DFT results

Crystal & Space group & System & Method & Energy per atom referenced to the P1-ordered phase with 71% unlike pairs [meV/atom] \\
\hline
triclinic GaAlSTeSe & P1 & P1-type order, 36% pairs of dissimilar atoms & HSE06 hybrid DFT & 0.076 \\